ωB97M-V/SMD//B3LYP-D4 predicts that OH⁻-induced splitting of Si(OSiH3)(OH)2-OSiH3 (SiO2 model cluster) at its Si–O bond under aqueous conditions (4 additional explicit water molecules, 1 M etchant, associative mechanism) (remark: this method missed its lab check) has an electronic energy change on forming the reactant complex from the isolated reactants of -96.1 kJ/mol, an electronic energy of TS1 (Si–O bond formation and H transfer) relative to the separated reactants of -40.6 kJ/mol, an electronic energy of the intermediate (IM, adduct) relative to the separated-reactant asymptote of -87.4 kJ/mol, an electronic energy of TS2 (Si-O bond cleavage) relative to the separated reactants of -60.5 kJ/mol and an electronic energy of the product complex relative to the isolated reactants of -89.4 kJ/mol.
ωB97M-V/SMD//B3LYP-D4 gives the Si–Si oxidation reaction between the ClO⁻ anion and the SiH2F–SiH3 molecular cluster model of silicon in water (3 extra explicit H2O, [etchant] = 1 M, multistep oxidation pathway) (remark: this method missed its lab check) an electronic energy change on forming the reactant complex from the isolated reactants of -28.1 kJ/mol, an electronic energy of the intermediate (IM, adduct) relative to the separated-reactant asymptote of -76.4 kJ/mol, an electronic energy of the second transition state relative to the separated reactants (Si-O forms, Si-Si breaks and O-Cl breaks) of -43.2 kJ/mol and an electronic energy of the product complex relative to the isolated reactants of -571.9 kJ/mol.
ωB97M-V/SMD//B3LYP-D4 predicts that the Si-Si bond oxidation step with ClO⁻(aq) for SiH2-Si on a (100)-like edge of a ten-atom cage cluster cut from bulk Si and terminated with H (3 extra explicit H2O, [etchant] = 1 M, multistep oxidation pathway) (remark: this method missed its lab check) has an electronic energy change on forming the reactant complex from the isolated reactants of -37.4 kJ/mol, an Eel(TS1, Si-O formation) − Eel(separated reactants) of -24.4 kJ/mol, an electronic energy of the intermediate (IM, adduct) relative to the separated-reactant asymptote of -28.4 kJ/mol, an electronic energy of the second transition state relative to the separated reactants (Si-O forms, Si-Si breaks and O-Cl breaks) of -3.7 kJ/mol and an electronic energy of the product complex relative to the isolated reactants of -485.9 kJ/mol.
ωB97M-V/SMD//B3LYP-D4 gives H3PO4-facilitated water attack on cluster-modeled SiGe (SiH3-GeH3) with Si-Ge bond rupture in an aqueous medium (1 M etchant, +3 explicit H2O, direct reaction, no adduct formed) (remark: this method missed its lab check) an electronic energy change on forming the reactant complex from the isolated reactants of -20.4 kJ/mol, an electronic energy of the first transition state relative to the separated reactants (Si-O forms, Si-Ge breaks and H transfer) of 68.1 kJ/mol, a relative electronic energy of the bond-cleaved intermediate with a new group on the central atom (separated reactants as zero) of 61.5 kJ/mol, a ΔE(TS2, 2 H transfers) relative to separated reactants of 69.6 kJ/mol and an electronic energy of the product complex relative to the isolated reactants of -73.1 kJ/mol.